Calculated properties

Calculations on V_O near the a-Al2O3/a-SiO2 interface (mixed Al/Si coordination (1 Al, 1 Si), 0.5 Å inside a-SiO2 from interface 1) with HISS (remark: one site in one model; a metastable level in HSE06; a lower state of another sort isn't counted; the same calculation in HSE06 missed its lab check) yield an Et − Ev (+2/+1), a-Al2O3 of 3.39 eV.